First-principles data

Sc2Zr9TiB24 (P6/mmm); DFT-r2SCAN; calculated bandgap 0.0 eV
MnCuZnP2 (P2/m); r2SCAN+rVV10; calculated bandgap 0.0 eV
NaLiCdSiSe4 (Pc); r2SCAN+rVV10; calculated bandgap 2.7 eV
Ca3Fe4Cu2As6 (C2/m); DFT-r2SCAN; calculated bandgap 0.0 eV
AlTiTaO6 (P42nm); DFT-HSE06; calculated bandgap 3.7 eV
Sn2O4Se (P2); r2SCAN+rVV10; calculated bandgap 0.4 eV
FeMoO4 (I41md); r2SCAN+U; calculated bandgap 1.2 eV
Mg3B2Te6 (R-3c); DFT-HSE06; calculated bandgap 1.6 eV
Fe2(S2)(SO4)2·22H2O (P-1); DFT-HSE06; calculated bandgap 1.8 eV
Cs2Cd5Te6 (P-4m2); HSEsol; calculated bandgap 1.2 eV
Si2O3F2 (R-3m); DFT-HSE06; calculated bandgap 7.7 eV
Co3C2 (Immm); DFT-r2SCAN; calculated bandgap 0.0 eV
Ba6Nb3Mo4O21 (R-3); DFT-r2SCAN; calculated bandgap 0.2 eV
K7P3 (P63/mmc); r2SCAN+rVV10; calculated bandgap 0.3 eV
BaYAuSe3 (Cmcm); an optimally tuned hybrid with spin-orbit coupling; calculated bandgap 2.3 eV
AlSiCN (Pna21); DFT-r2SCAN; calculated bandgap 4.1 eV
V2O5 (P21/c); DFT-r2SCAN; calculated bandgap 1.8 eV; vs measured: V2O5 (phase not stated): optical gap = 2.2 eV (undoped)
YB3O6 (I-42d); r2SCAN+rVV10; calculated bandgap 6.0 eV
Sc2WN4 (Imma); r2SCAN+rVV10; calculated bandgap 1.6 eV
MgHgSeS (R3m); DFT-HSE06; calculated bandgap 1.2 eV
BaCo2O4 (I41/a); DFT-HSE06; calculated bandgap 2.6 eV
IrZn2Sb (C2/m); r2SCAN+rVV10; calculated bandgap 0.0 eV
La3InO6 (R3); DFT-r2SCAN; calculated bandgap 4.0 eV
La2CoSb3 (P4mm); r2SCAN+rVV10; calculated bandgap 0.0 eV